First-principles data

Crystal; Case; Method; Remark; Average length of the stretching bonds [Å]; Longitudinal Cartesian force constant between the bonded atoms [eV/Å²]; Contribution of the assigned motion to the band [%]
a-SiO2 with 4.1 surface OH sites per nm²; "band of the Si-O stretch of O bonded to Hf and Si (mixed with the symmetric Hf-O stretch of O bonded to Hf and Si; motion of the slab's own bonds; the higher in wavenumber of 2 such; one mode per cell) at the reacting site after the step (O)2HfCl2* + H2O → (O)2HfCl(OH)* + HCl (earlier: HfCl4 binds at O-H and loses Cl as HCl, then the grafted group loses Cl as HCl to another O-H), lateral cell size 1.5 nm²"; r2SCAN+rVV10; "one small patch, and a learned potential made the glass; the product may have lower forms"; 1.593; 28.8; 59